According to B2GP-PLYP-D3(BJ)//ωB97X-D3(BJ), the gas-phase DI channel e⁻ + SnHI → 2e⁻ + SnI⁺ + H (remark: not checked against measurements) has a thermodynamic threshold energy at 0 K of 9.31 eV.